DFT results

a-InGaZnO4 model prepared by cooling at 3 K/ps, O atom (bonded to 1 In and 3 Zn; 3.53 Å from the defect) at an O vacancy (charge +2; the missing O was bonded to 2 In, 1 Ga and 1 Zn; nearest metals In at 2.0 Å, Zn at 2.1 Å, Ga at 2.3 Å, In at 2.8 Å and In at 2.8 Å) by r²SCAN (remark: not checked against measurements; a learned potential made the glass; includes a lasting rearrangement of the glass; without the cell's charged background, about 0.2 eV higher per unit of positive charge; with the core hole its sign may differ) → ΔEB(O 1s, initial state) with respect to the pristine-film O average -0.31 eV, O 1s BE shift (initial state only, same atom, defective minus pristine) -0.02 eV